{"formula": "amorphous InGaZnO4 (a-InGaZnO4)", "case": "In atom (with a share of the trapped electrons; neighbours O at 2.13, 2.16, 2.16 and 2.37 Å; nearest metal Zn at 2.58 Å; 4.56 Å from the defect) at interstitial H (charge -1; as a hydroxyl; nearest metals Ga at 2.5 Å, Ga at 2.5 Å, Zn at 2.6 Å, Zn at 3.0 Å and In at 3.3 Å)", "xc": "r2SCAN", "remark": "a learned potential made the glass; it may ionize in a larger cell; metals trap two of the electrons, and in HSE06 such forms are almost never as stable as charge +1; includes a lasting rearrangement of the glass", "sphere-projected s population difference for the same atom (defective minus defect-free)": 0.10}